DFT results

ωB97X-D3(BJ) run on prereaction complex for the addition WOF₄(g) + HCOOH(g) → W(HCOO)(OH)F₄(g), singlet spin state finished: H–O distance (bond broken in the reaction) = 1.04 Å, Mayer bond index of the H-O bond that the reaction cleaves = 0.79, W–O separation for the bond created by the reaction = 2.13 Å, tungsten-oxygen bond order from Mayer analysis for the bond that the reaction forms = 0.50, H–O separation for the bond created by the reaction = 4.33 Å, hydrogen-oxygen bond order from Mayer analysis for the bond that the reaction forms = 0.00
ωB97X-D3(BJ) run on reactant complex of the gas-phase reaction Mo(MeCp)(CO)(NO) + Si(OH)(OSiH3)3 → MoH(OSi(OSiH3)3)(MeCp)(CO)(NO), singlet; second reactant: a molecular model of a lone silanol; surface modeled: silica finished: H–O distance (bond broken in the reaction) = 0.96 Å, Mayer bond index of the H-O bond that the reaction cleaves = 0.92, Mo–H separation for the bond created by the reaction = 3.82 Å, molybdenum-hydrogen bond order from Mayer analysis for the bond that the reaction forms = 0.00, Mo–O separation for the bond created by the reaction = 3.92 Å, molybdenum-oxygen bond order from Mayer analysis for the bond that the reaction forms = 0.00